Simulation summary

According to r2SCAN+rVV10, K4TlPu3Se8 (space group R-3m) has an electrons per atom (filled shells, Pu 5f) of 5.2, a band centre from the Fermi level (filled shells, Pu 5f) of -1.19 eV, an electrons per atom (filled shells, Se 4p) of 4.7 and a band centre from the Fermi level (filled shells, Se 4p) of -2.30 eV.
At the r2SCAN level, YCuIn (space group P-62m) shows a reflectance (450 nm) of 47 %, a reflectance (550 nm) of 53 %, a reflectance (633 nm) of 51 % and a reflectance (650 nm) of 53 %.
According to r2SCAN, Ag2Sc2PaS6 (space group C2/m) has a calculated band gap of 0.40 eV.
According to r2SCAN+rVV10, KPbCl3 (space group Cmcm) has a mean Bader basin volume (K) of 21.1 Å³, a mean Bader basin volume (Pb) of 24.0 Å³ and a mean Bader basin volume (Cl) of 34.2 Å³.